monoclinic ordered Ba₂.₅Sr₀.₅MgSi₂O₈ (P2/c) was studied in PBE0, where its atomic volume equals 14.1 Å^3/atom. Within DFT-r2SCAN, cubic Au₃Y₃Sb₄ (I-43d) is found to have a volumetric mass density of 9.18 g/cm^3, an energy above the convex hull of competing phases of -43 meV atom⁻¹ and a cohesive energy of the solid of 4.20 eV/atom. When it is measured, the density is 9.35 g/cm³ (directly measured density). monoclinic Pd₉Te₄ (P2₁/c) was studied in DFT-r2SCAN, where its volumetric mass density equals 10.29 g/cm^3, its energy above the convex hull of competing phases equals 7 meV atom⁻¹, its cohesive energy of the solid equals 3.85 eV/atom and its D(EF) equals 0.36 per eV per atom. In the lab, it shows a density of 10.25 g/cm³ (telluropalladinite). Within r2SCAN+U, v_As[0] in tetragonal V₁₁SrAs₈O₃₅ (P4) is found to have a vacancy-induced change in total magnetic moment of 1 μB. Within DFT-r2SCAN, orthorhombic Ru₂LaAsN (Cmcm) is found to have an enthalpy of formation of -0.76 eV/atom. the monoclinic Ge₂S₃(100) surface (P2₁/c) was studied in DFT-r2SCAN, where its IP equals 6.14 eV. orthorhombic Mo₂PdO₈ (Pnnm) (element: Li) was studied in DFT-HSE06, where its mean lithium binding energy at interstitial sites equals 4.36 eV, its average Li intercalation voltage equals 4.36 V, its volume increase of the Li-filled structure relative to the unfilled host equals 31.9 % and its calculated band gap after filling with lithium equals 3.60 eV. Within DFT-r2SCAN, orthorhombic ZrSm₂PbO₇ (Pmm2) is found to have an atomic volume of 13.9 Å^3/atom.